[r2SCAN+U] monoclinic NbVO4 in C2: electron effective mass m* = 0.68 m_0
[HSE06] monoclinic Ca2RhSbO6 in P21/c: calculated electronic band gap = 2.54 eV
[r2SCAN+rVV10 shifted to the HSE06 gap] trigonal KGaHfCl6 in P-31c: no(589 nm) = 1.91, refractive index nc at 589 nm = 1.87
[r²SCAN] monoclinic Tl3BS3 in P21/m: conduction-band effective mass along b = 0.23 m_0, effective electron mass at 13° to the a direction = 0.31 m_0, electron effective mass at 13° from the normal to the ab plane = 1.2 m_0
[r²SCAN] tetragonal SrCuAuP in P4/nmm: N(EF) = 0.38 per eV per atom
[r²SCAN] tetragonal TiCu2Au3 in P4/mmm: net magnetic moment μ = 0.16 μB/atom
[r²SCAN] cubic RuIrGaAl in F-43m: dNN(Ir–Ga) = 2.59 Å, dNN(Ru–Al) = 2.59 Å, dNN(Ru–Ga) = 2.59 Å
[r²SCAN] VCr3Al2C2 in P3m1: dNN(Cr–C) = 1.98 Å, dNN(V–C) = 2.00 Å, dNN(Cr–Al) = 2.67 Å
[r2SCAN+rVV10] monoclinic Y6ZnTe3S2 in C2/m: single-crystal elastic constant C44 = 58.1 GPa, single-crystal elastic constant C55 = 58.0 GPa, single-crystal elastic constant C66 = 44.1 GPa, single-crystal elastic constant C15 = -22.1 GPa, single-crystal elastic constant C25 = 21.9 GPa, single-crystal elastic constant C35 = -0.9 GPa
[r2SCAN+rVV10] monoclinic K3Ac2PuSe6 in C2/m: net magnetic moment μ = 0.42 μB/atom
[r²SCAN] tetragonal TlSr2CaCu2O7 in P4/mmm: elastic shear modulus = 65.9 GPa, tensile modulus = 169 GPa, Poisson ratio (ν) = 0.28, density ρ = 6.46 g/cm^3, bulk modulus under hydrostatic loading = 127 GPa, universal elastic anisotropy index = 0.12
[r²SCAN] Cs2Na2ThO4 in C2/m: per-atom electron population of the occupied O(2p) states = 5.1, band center ε_2p − E_VBM of occupied O states = -1.05 eV
[r2SCAN+U+rVV10] MnFeCl4 in C2/m: electron effective mass m* = 2.40 m_0
[r²SCAN] hexagonal Y4ZnN3 in P63/mmc: reflectance at a wavelength of 450 nm = 26 %, reflectance at a wavelength of 550 nm = 22 %, reflectance at a wavelength of 633 nm = 22 %, reflectance at a wavelength of 650 nm = 25 %
[r²SCAN] Ca2Pd6As3 in P-62m: reflectance at a wavelength of 450 nm = 55 %, reflectance at a wavelength of 550 nm = 54 %, reflectance at a wavelength of 633 nm = 52 %, reflectance at a wavelength of 650 nm = 52 %
[r²SCAN] Sc2CoIr3Si4 in P-4m2: per-atom electron population of the occupied Sc(3d) states = 1.8, centroid of the occupied Sc 3d PDOS (EF = 0) = -2.26 eV, per-atom electron population of the occupied Co(3d) states = 8.0, centroid of the occupied Co 3d PDOS (EF = 0) = -1.72 eV, per-atom electron population of the occupied Ir(5d) states = 8.2, centroid of the occupied Ir 5d PDOS (EF = 0) = -3.69 eV
[r2SCAN+rVV10] monoclinic KLiZn2Br6 in C2/c: valence-band separation Ev1 − Ev2 = 0.00 eV
[r2SCAN+U shifted to the HSE06 gap] rhombohedral CeTaV2O6 in R3: direct absorption edge (α = 1 μm⁻¹) = 2.90 eV, calculated onset–gap separation (E_onset − E_gap) = 0.12 eV, direct absorption edge (α = 10 μm⁻¹) = 3.43 eV, direct-transition absorption coefficient α(589 nm) = 0.00 per μm, ideal solar conversion efficiency of a 0.5 micron thick PV cell without phonon-assisted absorption = 5.0 %
[r²SCAN] orthorhombic Hf3Co2Ni in Cmmm: μ0M = 0.069 T, P(EF) = 7 %
[r²SCAN] hexagonal MgNi3Sn2 in P6/mmm (remark: metallic, and in good metals electrons carry most of the heat): bulk-to-shear modulus ratio = 2.52, vl = 4.86 km s⁻¹, transverse wave speed cT = 2.47 km s⁻¹, average speed of sound = 2.77 km s⁻¹, characteristic Debye temperature Θ = 323 K, amorphous limit of the lattice thermal conductivity = 0.83 W/(m K)
[r²SCAN] trigonal NiAuSn2 in P-3m1: nickel electric field gradient (Vzz) = -1.78 ×10²¹ V/m², Ni-site field-gradient asymmetry parameter = 0.00, magnitude of the Ni quadrupole coupling constant = 6.97 MHz, highest-frequency Ni NQR line = 3.49 MHz, tin electric field gradient (Vzz) = 8.16 ×10²¹ V/m², Sn-site field-gradient asymmetry parameter = 0.00
[r²SCAN] rhombohedral Y4MgAgZn2 in R-3m: per-atom electron population of the occupied Y(4d) states = 2.4, centroid of the occupied Y 4d PDOS (EF = 0) = -1.55 eV, per-atom electron population of the occupied Ag(4d) states = 9.7, centroid of the occupied Ag 4d PDOS (EF = 0) = -5.37 eV, per-atom electron population of the occupied Zn(3d) states = 9.9, centroid of the occupied Zn 3d PDOS (EF = 0) = -7.03 eV
[r2SCAN+rVV10] RbAuSe in Cmcm: calculated direct gap Eg,dir with spin-orbit coupling included = 2.30 eV
[r²SCAN] monoclinic LiNpClF4 in C2/m: calculated Eg^dir = 1.47 eV, calculated Eg (with SOC) = 1.37 eV